First-principles data

At the r2SCAN level, YCuAl2 (Cmcm) shows a bulk modulus of 90 GPa. According to r2SCAN, Ti2CuH2 (I4/mmm) has a bulk modulus of 145 GPa. At the r2SCAN level, SrLaNi2Sb2 (P-3m1) shows a bulk modulus of 72 GPa. According to r2SCAN, KCu2Se2 (I4/mmm) has a bulk modulus of 38 GPa. According to r2SCAN, TaCrGaC (P63mc) has a bulk modulus of 170 GPa. According to r2SCAN, BaCaGa4 (Immm) has a bulk modulus of 46 GPa. At the r2SCAN level, Mn2InCr3Se8 (R-3m) shows a bulk modulus of 70 GPa. At the r2SCAN level, Fe2Co2Ge (R-3m) shows a bulk modulus of 184 GPa. According to r2SCAN, SrCu2(BO3)2 (I-42m) has a bulk modulus of 79 GPa. According to r2SCAN+rVV10, Ba2AgZn3Sb4 (P-4m2) has a bulk modulus of 54 GPa. According to r2SCAN, Sc2FePdC (P4/mmm) has a bulk modulus of 127 GPa. According to r2SCAN, Mo3MnB3 (Cmcm) has a bulk modulus of 284 GPa. At the r2SCAN level, Li3AlGeO5 (Pna21) shows a bulk modulus of 85 GPa. According to r2SCAN, HfPdAg (P4/nmm) has a bulk modulus of 148 GPa. According to r2SCAN, Er2Ru2O7 (Fd-3m) has a bulk modulus of 216 GPa. At the r2SCAN level, Ag6SnF12 (R-3) shows a bulk modulus of 62 GPa.